Relaxed structures from a DFT study of Pd on In's site in InAl3As4 (P-43m)

They can include metastable forms and reference structures, such as a clean host or a free molecule. Learned potentials proposed many of the starting structures, and made any amorphous part.

A periodic cell (Al18As24In5Pd, charge -1), relaxed in r2SCAN:
48
Lattice="-5.7807 -5.7807 5.7807 -5.7807 5.7807 5.7807 -5.7807 0 -11.5614" pbc="T T T"
As -7.36 1.546 -7.266
Al -8.725 -3.017 -5.769
In -5.851 -0.005 -5.807
Al -8.714 3.029 -5.8
As -10.076 -4.505 -4.289
As -13.02 -1.567 -4.32
As -7.338 -1.545 -4.299
As -10.074 1.575 -4.302
Al -14.372 -0.005 -2.958
Al -2.937 -0.002 -2.953
Al -11.543 -3.011 -2.943
Al -5.798 -2.893 -2.893
Al -8.695 0.017 -2.93
Al -11.577 3.018 -2.939
As -10.056 -1.538 -1.558
As -13.028 1.534 -1.562
As -7.245 -4.279 -1.462
As -4.306 -1.483 -1.53
As -7.289 1.489 -1.514
As -10.046 4.288 -1.477
Al -8.67 -2.882 -0.001
In -11.546 -0.001 -0.044
In -5.792 -0.002 0.035
Al -8.67 2.875 -0.002
As -10.096 -4.28 1.458
As -13.034 -1.479 1.522
As -1.496 -1.263 1.495
As -10.052 1.489 1.511
As -7.291 4.292 1.469
As -7.281 -1.536 1.552
As -4.314 1.533 1.556
Al -5.796 -3.013 2.937
Al -11.545 -2.893 2.886
Al -14.404 -0.001 2.947
Al -8.645 0.017 2.925
Al -5.763 3.018 2.932
Al -2.967 -0.002 2.952
As -7.268 -4.506 4.286
As -4.314 -1.573 4.31
As -10 -1.55 4.291
As -7.266 1.575 4.297
Al -8.615 -3.016 5.764
In -11.485 -0.004 5.795
In -5.776 0.009 5.774
Al -8.625 3.028 5.794
Pd -5.78 5.769 5.776
As -9.979 1.545 7.261
As -10.062 -1.266 10.059

A periodic cell (Al18As24In5Pd, charge -1, atomic moments summing to 1.3 μB), relaxed in r2SCAN:
48
Lattice="-5.7807 -5.7807 5.7807 -5.7807 5.7807 5.7807 -5.7807 0 -11.5614" pbc="T T T"
As -7.29 1.51 -7.283
Al -8.705 -2.933 -5.791
In -5.78 -0.002 -5.787
Al -8.679 2.943 -5.819
As -10.147 -4.388 -4.405
As -7.309 -1.514 -4.295
As -10.057 1.544 -4.295
Al -11.557 -2.952 -2.954
Al -5.792 -2.885 -2.9
Al -14.422 -0.002 -2.913
Al -8.682 0.016 -2.911
Al -11.587 2.963 -2.943
Al -2.86 0.014 -2.843
As -7.299 -4.279 -1.523
As -10.057 -1.53 -1.544
As -4.288 -1.505 -1.507
As -15.812 -1.388 -1.491
As -13.049 1.531 -1.539
As -7.282 1.5 -1.498
As -10.047 4.285 -1.519
Al -8.669 -2.884 -0.002
In -11.562 -0.003 -0.041
In -5.774 -0.004 0.029
Al -8.669 2.902 -0.001
As -10.042 -4.278 1.517
As -13.05 -1.5 1.498
As -7.281 -1.526 1.537
As -1.524 -1.382 1.484
As -10.058 1.499 1.494
As -4.293 1.53 1.533
As -7.289 4.29 1.512
Al -14.48 0.013 2.836
Al -5.785 -2.951 2.949
Al -11.551 -2.884 2.893
Al -8.658 0.016 2.906
Al -2.917 0 2.908
Al -5.754 2.962 2.937
As -10.029 -1.517 4.287
As -4.29 -1.508 4.286
As -7.284 1.546 4.291
As -7.198 -4.387 4.403
Al -8.636 -2.931 5.787
In -11.555 -0.001 5.776
In -5.778 0.012 5.775
Al -8.66 2.944 5.816
Pd -5.778 5.639 5.773
As -7.266 -1.505 7.268
As -10.05 1.51 7.281

A periodic cell (Al18As24In5Pd, charge +1), relaxed in r2SCAN:
48
Lattice="-5.7807 -5.7807 5.7807 -5.7807 5.7807 5.7807 -5.7807 0 -11.5614" pbc="T T T"
As -7.286 1.507 -7.29
Al -8.646 -2.907 -5.86
In -5.772 -0.01 -5.778
Al -8.61 2.936 -5.771
As -10.081 -4.436 -4.474
As -13.034 -1.508 -4.295
As -7.317 -1.522 -4.309
As -10.035 1.549 -4.313
Al -11.573 -2.981 -2.982
Al -11.518 3.009 -2.989
Al -14.364 0.046 -2.941
Al -8.675 0.008 -2.914
Al -5.755 2.877 -2.869
Al -2.922 -0.048 -2.842
As -10.041 -1.573 -1.581
As -12.998 1.572 -1.595
As -7.307 -4.289 -1.537
As -4.358 -1.508 -1.498
As -7.285 1.49 -1.491
As -10.032 4.301 -1.52
As -15.743 -1.322 -1.436
In -11.521 0.003 -0.086
Al -8.671 -2.911 -0.003
Al -8.667 2.889 -0.002
In -5.811 0 0.074
As -1.592 -1.319 1.437
As -10.036 -4.289 1.532
As -12.979 -1.5 1.488
As -10.05 1.491 1.488
As -7.303 4.309 1.513
As -7.296 -1.569 1.573
As -4.347 1.574 1.591
Al -14.419 -0.05 2.837
Al -8.664 0.008 2.909
Al -2.973 0.051 2.935
Al -11.589 2.875 2.86
Al -5.77 -2.978 2.974
Al -5.822 3.014 2.985
As -10.022 -1.525 4.298
As -4.301 -1.512 4.287
As -7.304 1.552 4.307
As -7.272 -4.426 4.471
In -11.56 -0.007 5.766
In -5.777 0.034 5.774
Al -8.724 2.938 5.768
Pd -5.783 5.64 5.77
Al -8.698 -2.903 5.857
As -10.053 1.508 7.289

A periodic cell (Al18As24In5Pd, charge +1, atomic moments summing to 1.2 μB), relaxed in r2SCAN:
48
Lattice="-5.7807 -5.7807 5.7807 -5.7807 5.7807 5.7807 -5.7807 0 -11.5614" pbc="T T T"
As -7.326 1.541 -7.255
Al -8.686 -2.938 -5.823
In -5.814 -0.008 -5.777
Al -8.688 2.966 -5.745
As -10.099 -4.415 -4.319
As -13.056 -1.515 -4.284
As -7.324 -1.544 -4.292
As -10.054 1.528 -4.288
Al -11.59 -2.938 -2.912
Al -8.673 -0.004 -2.909
Al -2.921 -0.036 -2.92
Al -5.769 2.875 -2.883
Al -11.515 2.961 -2.924
As -10.043 -1.548 -1.55
As -13.031 1.54 -1.557
As -7.278 -4.282 -1.506
As -4.313 -1.492 -1.518
As -15.875 -1.348 -1.464
As -7.287 1.488 -1.505
As -10.046 4.291 -1.482
Al -8.669 -2.906 -0.003
In -11.535 -0.005 -0.048
In -5.798 -0.005 0.037
Al -8.669 2.873 -0.003
As -10.063 -4.283 1.498
As -13.023 -1.487 1.509
As -7.291 -1.545 1.542
As -1.47 -1.348 1.463
As -10.051 1.488 1.501
As -7.291 4.296 1.473
As -4.312 1.54 1.553
Al -5.753 -2.942 2.905
Al -14.418 -0.036 2.912
Al -8.665 -0.005 2.902
Al -2.925 0.047 2.925
Al -11.572 2.875 2.874
Al -5.826 2.962 2.917
As -7.248 -4.417 4.321
As -10.014 -1.547 4.283
As -4.283 -1.521 4.275
As -7.285 1.527 4.283
Al -8.65 2.963 5.74
Pd -5.781 -5.773 5.782
Al -8.654 -2.938 5.817
In -11.521 -0.007 5.763
In -5.778 0.015 5.776
As -10.015 1.538 7.253
Al -8.633 0.044 8.631

A periodic cell (Al18As24In5Pd, charge +3), relaxed in r2SCAN:
48
Lattice="-5.7807 -5.7807 5.7807 -5.7807 5.7807 5.7807 -5.7807 0 -11.5614" pbc="T T T"
Al -8.678 0.076 -8.654
As -7.306 1.539 -7.249
Al -8.651 -2.874 -5.861
Pd -11.567 -5.76 -5.771
In -5.789 -0.008 -5.758
Al -8.673 2.918 -5.701
As -10.125 -4.364 -4.366
As -13.076 -1.475 -4.257
As -7.315 -1.537 -4.285
As -10.039 1.493 -4.27
Al -11.627 -2.888 -2.888
Al -2.912 -0.062 -2.898
Al -8.656 -0.024 -2.885
Al -11.471 2.925 -2.914
Al -5.771 2.862 -2.871
As -13.036 1.549 -1.555
As -7.299 -4.284 -1.538
As -10.033 -1.558 -1.539
As -4.323 -1.498 -1.512
As -7.286 1.489 -1.496
As -10.048 4.296 -1.486
As -15.913 -1.388 -1.412
In -11.535 -0.009 -0.056
Al -8.666 -2.929 -0.004
In -5.798 -0.006 0.042
Al -8.668 2.875 -0.006
As -1.446 -1.403 1.42
As -10.04 -4.281 1.527
As -7.295 -1.555 1.528
As -13.012 -1.494 1.502
As -10.046 1.492 1.492
As -7.293 4.301 1.476
As -4.306 1.553 1.556
Al -5.717 -2.891 2.88
Al -14.425 -0.066 2.89
Al -8.679 -0.029 2.876
Al -11.572 2.863 2.861
Al -5.875 2.93 2.907
As -10.02 -1.547 4.272
As -4.262 -1.488 4.251
As -7.303 1.492 4.265
As -7.216 -4.366 4.366
In -11.541 -0.014 5.742
Al -8.668 2.913 5.697
In -5.776 0.025 5.774
Al -8.682 -2.876 5.859
As -10.04 1.534 7.248
Al -8.662 0.079 8.65

A periodic cell (Al18As24In5Pd, charge -3), relaxed in r2SCAN:
48
Lattice="-5.7807 -5.7807 5.7807 -5.7807 5.7807 5.7807 -5.7807 0 -11.5614" pbc="T T T"
As -7.303 1.492 -7.317
Al -8.736 2.909 -5.865
In -5.795 0.001 -5.816
Al -8.749 -2.951 -5.734
As -10.165 -4.363 -4.362
As -7.294 -1.506 -4.288
As -10.079 1.504 -4.29
Al -11.535 -2.945 -2.952
Al -5.79 -2.878 -2.88
Al -8.692 0.003 -2.908
Al -11.651 2.902 -2.936
Al -2.836 0.054 -2.849
As -7.301 -4.283 -1.503
As -10.08 -1.5 -1.51
As -4.248 -1.518 -1.511
As -13.111 1.489 -1.502
As -7.291 1.501 -1.511
As -10.072 4.257 -1.533
Al -8.681 -2.872 -0.005
In -11.606 -0.007 -0.007
In -5.757 -0.008 -0.015
Al -8.684 2.903 -0.007
As -10.066 -4.282 1.491
As -13.114 -1.513 1.493
As -7.281 -1.496 1.494
As -10.076 1.5 1.497
As -4.254 1.487 1.484
As -7.291 4.26 1.514
Al -2.838 -0.082 2.819
Al -14.527 0.055 2.832
Al -11.579 -2.877 2.865
Al -5.827 -2.944 2.935
Al -8.671 0.004 2.894
Al -5.715 2.899 2.916
As -7.201 -4.359 4.343
As -10.07 -1.508 4.27
As -4.271 -1.523 4.256
As -7.285 1.504 4.276
As -4.388 4.335 4.353
Al -8.614 -2.948 5.719
In -11.566 0.002 5.797
In -5.788 -0.045 5.769
Al -8.625 2.912 5.85
As -7.185 4.345 7.183
As -7.306 -1.519 7.285
As -10.059 1.494 7.3
Al -8.742 -0.08 8.724
Pd -11.567 0 11.54

A periodic cell (Al18As24In5Pd, charge -2, atomic moments summing to 0.6 μB), relaxed in r2SCAN:
48
Lattice="-5.7807 -5.7807 5.7807 -5.7807 5.7807 5.7807 -5.7807 0 -11.5614" pbc="T T T"
As -7.338 1.513 -7.296
Al -8.739 -2.988 -5.753
In -5.831 -0.008 -5.817
Al -8.728 2.963 -5.835
As -10.116 -4.431 -4.32
As -7.321 -1.529 -4.295
As -10.083 1.536 -4.299
Al -11.542 -2.982 -2.95
Al -5.801 -2.89 -2.888
Al -8.7 0.008 -2.922
Al -2.897 0.025 -2.908
Al -11.62 2.956 -2.938
As -7.276 -4.286 -1.481
As -10.074 -1.522 -1.537
As -4.283 -1.504 -1.525
As -13.074 1.504 -1.536
As -7.295 1.491 -1.515
As -10.063 4.269 -1.508
Al -8.682 -2.881 -0.006
In -11.582 -0.009 -0.028
In -5.78 -0.012 0.008
Al -8.683 2.884 -0.007
As -10.09 -4.286 1.467
As -13.08 -1.5 1.506
As -7.288 -1.519 1.522
As -1.465 -1.366 1.452
As -10.071 1.49 1.502
As -4.292 1.501 1.518
As -7.299 4.272 1.489
Al -5.82 -2.986 2.932
Al -11.568 -2.89 2.872
Al -2.912 -0.052 2.886
Al -14.467 0.026 2.891
Al -8.664 0.009 2.907
Al -5.744 2.955 2.918
As -7.249 -4.433 4.306
As -4.302 -1.555 4.284
As -10.04 -1.533 4.276
As -7.279 1.536 4.283
Al -8.624 -2.988 5.738
In -11.53 -0.009 5.795
In -5.788 -0.022 5.769
Al -8.634 2.963 5.818
Pd -5.786 5.768 5.768
As -7.276 -1.551 7.257
As -10.024 1.511 7.277
Al -8.669 -0.052 8.656
As -10.112 -1.372 10.086

A periodic cell (Al18As24In5Pd, atomic moments summing to 0.6 μB), relaxed in r2SCAN:
48
Lattice="-5.7807 -5.7807 5.7807 -5.7807 5.7807 5.7807 -5.7807 0 -11.5614" pbc="T T T"
As -7.323 1.54 -7.257
Al -8.714 -2.974 -5.807
In -5.814 -0.005 -5.775
Al -8.678 3 -5.786
As -10.147 -4.474 -4.386
As -13.024 -1.531 -4.316
As -7.341 -1.542 -4.303
As -10.063 1.574 -4.302
Al -11.569 -2.981 -2.95
Al -5.8 -2.895 -2.909
Al -8.69 0.016 -2.923
Al -2.897 -0.016 -2.887
Al -11.557 3.007 -2.934
As -10.052 -1.551 -1.565
As -13.028 1.545 -1.566
As -7.284 -4.282 -1.512
As -4.318 -1.488 -1.52
As -15.78 -1.299 -1.537
As -7.288 1.489 -1.503
As -10.044 4.299 -1.489
In -11.54 -0.001 -0.058
Al -8.67 -2.895 -0.002
In -5.795 -0.004 0.048
Al -8.669 2.884 -0.002
As -10.057 -4.281 1.507
As -13.02 -1.483 1.512
As -1.558 -1.291 1.53
As -10.051 1.49 1.501
As -7.293 4.303 1.481
As -7.285 -1.549 1.559
As -4.316 1.545 1.56
Al -5.771 -2.982 2.944
Al -11.543 -2.894 2.902
Al -14.444 -0.016 2.881
Al -8.649 0.015 2.918
Al -5.784 3.007 2.926
Al -2.979 0.04 2.977
As -9.998 -1.544 4.294
As -4.312 -1.534 4.307
As -7.277 1.575 4.297
As -7.201 -4.473 4.383
Al -8.628 -2.972 5.803
In -11.521 -0.004 5.766
In -5.777 0.032 5.775
Al -8.659 3.001 5.783
Pd -5.78 5.555 5.774
As -10.016 1.538 7.255
Al -8.579 0.034 8.579

A periodic cell (Al18As24In5Pd, atomic moments summing to 1.9 μB), relaxed in r2SCAN:
48
Lattice="-5.7807 -5.7807 5.7807 -5.7807 5.7807 5.7807 -5.7807 0 -11.5614" pbc="T T T"
Al -8.65 0.014 -8.686
As -7.297 1.524 -7.275
Al -8.689 -2.906 -5.8
In -5.785 0.001 -5.78
Al -8.695 2.918 -5.771
As -10.123 -4.337 -4.347
As -7.298 -1.518 -4.286
As -10.053 1.501 -4.277
Al -11.576 -2.909 -2.915
Al -8.666 -0.005 -2.894
Al -2.869 -0.002 -2.871
Al -11.547 2.917 -2.919
Al -5.778 2.887 -2.89
As -7.293 -4.281 -1.52
As -10.052 -1.525 -1.525
As -4.281 -1.503 -1.509
As -13.062 1.525 -1.529
As -7.281 1.498 -1.499
As -10.053 4.284 -1.506
Al -8.669 -2.898 -0.004
In -11.561 -0.003 -0.029
In -5.773 -0.002 0.019
Al -8.669 2.893 -0.003
As -1.443 -1.435 1.44
As -10.046 -4.279 1.513
As -13.056 -1.499 1.501
As -7.284 -1.522 1.516
As -10.057 1.499 1.493
As -4.279 1.527 1.525
As -7.284 4.287 1.497
Al -5.766 -2.909 2.908
Al -14.469 -0.002 2.864
Al -8.672 -0.005 2.886
Al -11.564 2.887 2.881
Al -5.795 2.919 2.913
As -7.216 -4.338 4.343
As -10.038 -1.523 4.274
As -4.263 -1.498 4.26
As -7.288 1.501 4.272
Pd -5.782 -5.778 5.782
Al -8.648 -2.906 5.795
In -11.549 -0.002 5.767
In -5.778 -0.001 5.776
Al -8.646 2.916 5.767
As -7.295 -1.493 7.296
As -10.046 1.522 7.271
Al -8.692 0.015 8.682
As -10.122 -1.431 10.121

A periodic cell (Al18As24In5Pd, charge +2, atomic moments summing to 0.6 μB), relaxed in r2SCAN:
48
Lattice="-5.7807 -5.7807 5.7807 -5.7807 5.7807 5.7807 -5.7807 0 -11.5614" pbc="T T T"
As -7.295 1.524 -7.265
Al -8.652 -2.893 -5.864
In -5.777 -0.01 -5.767
Al -8.643 2.927 -5.734
As -10.111 -4.391 -4.412
As -13.057 -1.49 -4.275
As -7.317 -1.533 -4.301
As -10.037 1.52 -4.293
Al -11.603 -2.928 -2.928
Al -2.916 -0.058 -2.87
Al -8.664 -0.009 -2.903
Al -14.407 0.063 -2.927
Al -5.763 2.87 -2.869
Al -11.492 2.962 -2.949
As -10.036 -1.562 -1.56
As -13.018 1.558 -1.575
As -7.306 -4.285 -1.54
As -4.34 -1.504 -1.504
As -7.285 1.488 -1.495
As -10.038 4.295 -1.502
As -15.828 -1.362 -1.435
In -11.527 -0.002 -0.07
Al -8.669 -2.918 -0.003
Al -8.667 2.879 -0.003
In -5.805 -0.001 0.058
As -1.518 -1.363 1.438
As -10.035 -4.285 1.53
As -12.996 -1.498 1.495
As -10.05 1.49 1.49
As -7.298 4.304 1.494
As -7.296 -1.559 1.55
As -4.324 1.559 1.572
Al -5.742 -2.93 2.921
Al -14.424 -0.061 2.863
Al -8.672 -0.01 2.894
Al -2.932 0.065 2.923
Al -11.58 2.869 2.86
Al -5.851 2.964 2.941
As -10.021 -1.535 4.287
As -4.283 -1.497 4.268
As -7.302 1.52 4.288
As -7.24 -4.388 4.414
Al -8.694 2.926 5.731
In -11.554 -0.01 5.752
In -5.777 0.028 5.776
Pd -5.783 5.73 5.779
Al -8.689 -2.89 5.859
As -10.047 1.522 7.265

A periodic cell (Al36As48In11Pd, charge -1, atomic moments summing to 1.3 μB), relaxed in r2SCAN with forces of up to 0.12 eV/Å left:
96
Lattice="5.7807 11.5614 5.7807 5.7807 5.7807 -11.5614 -5.7807 11.5614 -5.7807" pbc="T T T"
Al 0.001 14.507 -14.486
Al 2.888 11.56 -14.449
As 1.515 15.842 -13.06
As 4.267 24.65 -13.069
In -0.031 11.599 -11.56
Al 2.891 14.456 -11.558
In -0.001 17.355 -11.572
Al 2.888 20.245 -11.567
In 5.783 23.158 -11.553
As 4.279 10.04 -10.069
As -1.496 15.845 -10.053
As 4.279 15.848 -10.058
As 1.505 18.859 -10.053
As 7.271 18.868 -10.062
As 4.269 21.639 -10.062
As 1.51 13.073 -10.046
As 7.29 13.074 -10.047
As 7.3 24.648 -10.039
Al 5.802 8.612 -8.731
Al 0.001 8.68 -8.674
Al 2.9 11.545 -8.679
Al 0.007 14.463 -8.659
Al 5.785 14.466 -8.665
Al 2.89 17.348 -8.668
Al 8.666 17.387 -8.66
Al 5.776 20.256 -8.672
Al 2.887 23.143 -8.671
Al -2.932 11.556 -8.603
As 4.273 7.295 -7.305
As 7.278 10.04 -7.315
As 1.509 10.061 -7.28
As -1.504 13.083 -7.281
As 4.267 13.078 -7.296
As 1.504 15.858 -7.266
As 7.284 15.859 -7.289
As 10.037 18.811 -7.262
As 4.261 18.872 -7.286
As 1.5 21.642 -7.275
As 7.265 21.643 -7.271
As 4.264 24.673 -7.304
Al 2.882 2.901 -5.77
In 0.012 5.793 -5.79
Al -2.889 8.701 -5.767
Al 2.904 8.674 -5.782
In 0.004 11.575 -5.774
In 5.801 11.578 -5.801
Al -2.931 14.402 -5.756
Al 2.897 14.462 -5.771
Al 8.716 14.519 -5.774
In 5.779 17.363 -5.784
Al 8.674 20.222 -5.817
Al 2.885 20.253 -5.763
In -0.001 17.369 -5.748
As 10.189 15.946 -4.381
As 1.528 7.286 -4.265
As -1.477 10.058 -4.258
As 4.293 10.073 -4.283
As -4.311 12.928 -4.326
As 1.516 13.078 -4.263
As 7.307 13.1 -4.29
As -1.52 15.828 -4.282
As 4.279 15.854 -4.27
As 7.291 18.865 -4.278
As 1.501 18.89 -4.236
As 4.255 21.645 -4.25
Al 2.893 5.766 -2.87
Al 0.023 8.673 -2.88
Al 5.786 8.684 -2.883
Al -2.884 11.564 -2.893
Al 2.902 11.565 -2.882
Al 0.002 14.468 -2.885
Al 5.791 14.461 -2.891
Al -2.884 17.34 -2.886
Al 8.719 17.338 -2.949
Al 2.893 17.358 -2.878
Al 0.016 20.302 -2.817
As 1.497 4.258 -1.497
As -1.503 7.294 -1.506
As 4.275 7.299 -1.498
As 1.519 10.065 -1.489
As -1.509 13.084 -1.512
As 4.277 13.086 -1.502
As 1.503 15.855 -1.496
As 7.308 15.854 -1.526
As 4.275 18.873 -1.503
As 1.445 21.702 -1.348
Pd -0.018 0.104 -0.067
In 0.003 5.783 0.003
Al 2.906 8.685 0.027
In -0.005 11.586 -0.007
In 5.779 11.584 0.026
Al 2.891 14.471 0.013
As 4.277 10.079 1.531
As 7.289 13.083 1.535
As 4.295 15.845 1.51
Al 5.737 14.417 2.934

A periodic cell (Al36As48In11Pd, charge +1), relaxed in r2SCAN:
96
Lattice="5.7807 11.5614 5.7807 5.7807 5.7807 -11.5614 -5.7807 11.5614 -5.7807" pbc="T T T"
Al 0.042 14.552 -14.511
Al 2.888 11.568 -14.438
As 4.249 24.648 -13.075
As 1.526 15.849 -13.042
In -0.041 11.633 -11.566
In 5.781 11.559 -11.557
In 0.006 17.355 -11.555
Al 2.883 20.242 -11.562
In 5.77 23.161 -11.558
Al 2.898 14.448 -11.549
As 4.278 10.023 -10.084
As 7.281 13.075 -10.053
As -1.492 15.84 -10.051
As 4.265 15.857 -10.057
As 7.237 18.9 -10.082
As 4.253 21.658 -10.067
As 1.515 13.072 -10.04
As 1.504 18.866 -10.05
As 7.293 24.645 -10.045
Al 2.896 5.865 -8.717
Al 5.778 8.596 -8.73
Al -0.027 8.716 -8.656
Al 2.897 11.533 -8.68
Al 8.658 11.556 -8.682
Al 0.023 14.477 -8.658
Al 5.752 14.451 -8.686
Al 2.881 17.36 -8.664
Al 8.575 17.362 -8.731
Al 5.743 20.27 -8.672
Al 2.878 23.171 -8.693
Al -2.921 11.647 -8.625
As 4.278 7.296 -7.283
As 7.278 10.018 -7.333
As 1.512 10.056 -7.275
As -1.472 13.086 -7.271
As 4.254 13.074 -7.301
As 1.503 15.875 -7.256
As 7.229 15.868 -7.314
As 9.991 18.702 -7.277
As 4.235 18.895 -7.28
As 7.257 21.636 -7.272
As 1.493 21.666 -7.294
As 4.266 24.717 -7.346
Al 2.89 2.936 -5.794
In 0.001 5.815 -5.78
Al 2.906 8.684 -5.769
In 0.029 11.575 -5.762
In 5.797 11.579 -5.823
Al -2.894 14.408 -5.773
Al 2.888 14.469 -5.776
Al 8.68 14.538 -5.843
In 5.739 17.373 -5.796
Al 8.648 20.215 -5.803
Al 2.852 20.282 -5.767
Al -2.9 8.743 -5.715
In -0.01 17.387 -5.741
As 10.164 16.017 -4.431
As 1.541 7.276 -4.258
As 4.3 10.085 -4.282
As -4.228 12.865 -4.286
As 1.523 13.087 -4.26
As 7.303 13.135 -4.314
As -1.518 15.826 -4.269
As 4.249 15.88 -4.275
As 7.237 18.885 -4.288
As -1.44 10.055 -4.241
As 1.472 18.939 -4.209
As 4.223 21.669 -4.247
Al 2.901 5.755 -2.866
Al 0.045 8.657 -2.867
Al 5.783 8.691 -2.889
Al 2.906 11.573 -2.888
Al 0.014 14.468 -2.883
Al 5.769 14.488 -2.917
Al 2.869 17.388 -2.874
Al -2.803 11.529 -2.826
Al -0.058 20.341 -2.812
As 7.297 15.874 -1.553
As 1.497 4.245 -1.481
As -1.498 7.292 -1.502
As 4.274 7.303 -1.503
As 1.525 10.071 -1.495
As -1.486 13.101 -1.49
As 4.273 13.106 -1.516
As 1.497 15.877 -1.498
As 4.238 18.91 -1.487
As 1.407 21.791 -1.315
Pd -0.007 0.217 -0.01
Al 2.891 8.676 0.008
In -0.004 11.567 -0.006
In 5.761 11.59 -0.004
Al 2.881 14.478 -0.004
As 4.248 10.098 1.502
As 7.275 13.097 1.494
As 4.284 15.826 1.527
Al 5.762 14.408 2.931

A periodic cell (Al36As48In11Pd, charge -3), relaxed in r2SCAN:
96
Lattice="5.7807 11.5614 5.7807 5.7807 5.7807 -11.5614 -5.7807 11.5614 -5.7807" pbc="T T T"
As 1.403 18.756 -15.923
Al 2.813 17.387 -14.517
Al 2.905 23.118 -14.427
As 4.258 13.052 -13.071
As 1.489 15.829 -13.088
As 4.246 18.839 -13.085
As 4.27 24.655 -13.065
In 5.772 11.535 -11.559
Al 2.867 14.45 -11.574
In -0.011 17.34 -11.589
In 5.771 17.378 -11.56
Al 2.887 20.234 -11.569
In 5.774 23.148 -11.561
As 4.274 10.024 -10.056
As 1.5 13.055 -10.051
As -1.508 15.829 -10.062
As 4.278 15.824 -10.068
As 1.504 18.839 -10.055
As 4.272 21.616 -10.057
As 7.277 24.651 -10.058
As 7.284 13.052 -10.049
As 7.302 18.826 -10.034
Al 5.835 8.605 -8.722
Al 2.892 11.53 -8.681
Al -0.024 14.422 -8.661
Al 5.794 14.455 -8.657
Al 2.89 17.321 -8.675
Al 5.795 20.231 -8.678
Al 2.88 23.113 -8.655
Al 8.644 23.112 -8.692
Al 5.709 26.058 -8.728
Al 8.738 17.38 -8.597
As 4.26 7.279 -7.317
As 1.489 10.048 -7.276
As 7.269 10.054 -7.284
As -1.548 13.059 -7.29
As 4.265 13.06 -7.293
As 1.491 15.824 -7.288
As 7.307 15.824 -7.275
As 4.278 18.836 -7.301
As 1.496 21.598 -7.27
As 7.292 21.604 -7.279
As 4.259 24.63 -7.283
As 10.141 18.756 -7.196
Al 2.889 8.643 -5.791
In -0.04 11.559 -5.781
In 5.786 11.563 -5.768
Al 2.885 14.439 -5.778
In -0.001 17.342 -5.766
In 5.808 17.338 -5.779
Al 2.905 20.211 -5.77
Al 8.729 20.161 -5.837
In 5.769 23.108 -5.797
Al -2.956 14.383 -5.713
Al 8.729 14.499 -5.709
As 10.148 15.92 -4.369
As 1.497 7.277 -4.269
As -1.539 10.049 -4.283
As 4.263 10.045 -4.277
As 1.496 13.058 -4.266
As 7.286 13.063 -4.262
As -1.515 15.835 -4.281
As 4.286 15.818 -4.279
As 1.51 18.841 -4.271
As 7.322 18.828 -4.272
As 4.288 21.601 -4.276
Al 2.867 5.749 -2.879
Al -0.028 8.67 -2.901
Al 5.773 8.658 -2.885
Al 2.875 11.54 -2.879
Al 5.786 14.432 -2.867
Al -0.019 14.453 -2.882
Al 2.899 17.332 -2.895
Al 8.725 17.25 -2.943
Al 5.792 20.198 -2.911
Al 0.063 20.278 -2.829
Al 2.834 23.031 -2.832
As 1.495 4.243 -1.495
As 4.256 7.278 -1.507
As 1.482 10.042 -1.491
As 4.254 13.056 -1.496
As 1.498 15.836 -1.503
As 7.284 15.821 -1.487
As 4.271 18.847 -1.515
As 1.412 21.695 -1.415
Al 2.827 20.276 -0.065
Al 2.894 8.674 0.023
In 5.776 11.558 0.033
Al 8.642 14.416 0.02
Al 2.877 14.451 0.021
In 5.761 17.328 -0.007
As 4.28 10.045 1.531
As 7.282 13.047 1.549
As 4.276 15.826 1.515
Al 5.717 14.382 2.954
Pd 5.78 11.563 5.772

A periodic cell (Al36As48In11Pd, charge -2, atomic moments summing to 0.6 μB), relaxed in r2SCAN:
96
Lattice="5.7807 11.5614 5.7807 5.7807 5.7807 -11.5614 -5.7807 11.5614 -5.7807" pbc="T T T"
As 1.438 18.681 -15.876
As 1.51 15.823 -13.065
Al 2.886 14.434 -11.562
In 0.002 17.339 -11.575
Al 2.897 20.233 -11.566
As 4.286 10.004 -10.066
As -1.496 15.819 -10.065
As 4.281 15.82 -10.06
As 1.514 18.843 -10.053
As 4.279 21.627 -10.062
As 1.518 13.041 -10.049
Al 5.825 8.581 -8.716
Al 2.904 11.51 -8.68
Al 0 14.425 -8.666
Al 5.79 14.44 -8.663
Al 2.893 17.322 -8.672
Al -0.001 20.217 -8.666
Al 5.79 20.237 -8.68
Al 2.888 23.122 -8.666
Al 5.737 26.084 -8.725
As 4.263 7.28 -7.291
As 1.496 10.038 -7.277
As 7.282 10.039 -7.298
As 4.271 13.048 -7.294
As -1.518 13.057 -7.296
As 1.499 15.825 -7.28
As 7.289 15.831 -7.289
As 4.275 18.843 -7.305
As 1.5 21.608 -7.279
As 7.3 21.605 -7.287
As 4.271 24.648 -7.308
As 10.095 18.71 -7.233
Al 2.893 8.649 -5.775
In -0.016 11.558 -5.779
In 5.807 11.565 -5.778
Al 2.893 14.435 -5.779
In -0.005 17.334 -5.758
In 5.795 17.343 -5.784
Al 8.718 20.149 -5.833
Al 2.9 20.219 -5.778
In 5.784 23.126 -5.815
Al -2.954 14.347 -5.731
Al 8.734 14.539 -5.731
As 1.511 7.261 -4.26
As -1.507 10.041 -4.274
As 4.283 10.05 -4.279
As 1.505 13.062 -4.265
As 7.309 13.088 -4.276
As -1.528 15.809 -4.281
As 4.281 15.826 -4.282
As 10.12 15.991 -4.317
As 7.299 18.84 -4.271
As 1.503 18.855 -4.264
As 4.299 21.612 -4.301
Al 2.879 5.727 -2.875
Al -0.005 8.656 -2.895
Al 2.888 11.542 -2.885
Al -2.906 11.566 -2.904
Al 5.785 14.442 -2.88
Al -0.006 14.454 -2.881
Al -2.869 17.339 -2.868
Al 2.895 17.339 -2.895
Al 8.677 17.301 -2.897
Al 5.781 20.212 -2.907
Al 2.882 23.067 -2.883
Al 0.054 20.306 -2.839
As 1.492 4.219 -1.494
As -1.511 7.267 -1.51
As 4.264 7.265 -1.509
As 1.5 10.039 -1.499
As -1.51 13.062 -1.509
As 4.258 13.065 -1.507
As 1.501 15.846 -1.5
As 7.27 15.829 -1.484
As -1.504 18.892 -1.506
As 4.26 18.857 -1.511
As 1.468 21.739 -1.46
Al 2.843 20.299 -0.055
In -0.001 5.745 -0.001
Al 2.897 8.659 0.011
In -0.002 11.569 -0.001
In 5.775 11.562 0.015
Al 8.653 14.429 0.005
Al 2.882 14.456 0.012
In 5.753 17.34 0.003
In -0.002 17.38 -0.001
Pd 0.004 23.114 -0.014
As 1.508 7.264 1.509
As 4.274 10.047 1.509
As 1.503 13.058 1.505
As 7.29 13.051 1.523
As 4.278 15.822 1.523
As 1.504 18.885 1.499
Al 2.91 11.581 2.909
Al 5.726 14.359 2.943
Al 2.869 17.339 2.869
